According to r2SCAN ΔSCF on r2SCAN+rVV10 geometries, a surface Zr atom (bonded to 6 O, and to Cl of the adsorbate; 1.3 Å below the adsorbate-free surface's top heavy atom; one of 4 alike) beside reacted PCl3 (split into Cl2P (on O and Zr) and Cl (on Zr)) on clean monoclinic ZrO2(-111) surface (coverage 0.75 per nm²) (remark: its lab check passed, but had no case like this; other products may be lower; less sure for a transition metal in a compound) has a XPS chemical shift of Zr 3d5/2 from the substrate component of 0.09 eV, an initial-state term of ΔEB(Zr 3d5/2) relative to the substrate line of 0.09 eV and a Zr 3d5/2 XPS shift due to final-state effects, measured from the substrate's own peak of 0.00 eV.